Calculated properties

HfZrCoIr [F4̄3m] by r²SCAN → wavelength at the reflectance minimum 620 nm, reflectivity at the dip 43 %
K₂NaSnAs₂ [Ibam] by r²SCAN+rVV10 → wavelength at the reflectance minimum 540 nm, reflectivity at the dip 25 %
CsPo₂O₆ [Fd3̄m] by r²SCAN → wavelength at the reflectance minimum 720 nm, reflectivity at the dip 4 %
Ag₆GaSb [P4/mmm] by r²SCAN → wavelength at the reflectance minimum 520 nm, reflectivity at the dip 57 %
Sc4Cu3Ag [P4/mmm] by r²SCAN → wavelength at the reflectance minimum 480 nm, reflectivity at the dip 29 %
La₂NiGe₃ [P6/mmm] by r²SCAN → wavelength at the reflectance minimum 650 nm, reflectivity at the dip 49 %
LuCuAs₂ [P4/nmm] by r²SCAN → wavelength at the reflectance minimum 470 nm, reflectivity at the dip 36 %
Ca₅CdPb₃ [P6₃/mcm] by r²SCAN → wavelength at the reflectance minimum 620 nm, reflectivity at the dip 47 %
Ca₂NpIr₃ [R3̄m] by r²SCAN → wavelength at the reflectance minimum 630 nm, reflectivity at the dip 50 %
FeCo₂Zn [P4/mmm] by r²SCAN → wavelength at the reflectance minimum 510 nm, reflectivity at the dip 53 %
DyMg3 [Fm-3m] by r²SCAN → wavelength at the reflectance minimum 450 nm, reflectivity at the dip 49 %
YZr₂Cu [P4mm] by r²SCAN → wavelength at the reflectance minimum 520 nm, reflectivity at the dip 48 %